First-principles data

Ba2 O32 Ta15 (R-3, No. 148), at 600 kelvin by DFT (r2SCAN) => median free path (heat carriers) 12 nm, median speed (heat carriers) 1.9 km/s, median lifetime (heat carriers) 6.3 ps
AuCrS4 (P2/m), at 600 K by DFT (r2SCAN) => median free path (heat carriers) 36 nm, median speed (heat carriers) 2.4 km/s, median lifetime (heat carriers) 16 ps
As1 Cr1 Te1 (P2$_{1}$3, No. 198), at 600 kelvin by DFT (r2SCAN) => median free path (heat carriers) 69 nm, median speed (heat carriers) 2.4 km/s, median lifetime (heat carriers) 27 ps
Ag1 Cr1 S4 Sn1 (Imma, No. 74), at 300 kelvin by DFT (r2SCAN) => median free path (heat carriers) 69 nm, median speed (heat carriers) 2.3 km/s, median lifetime (heat carriers) 26 ps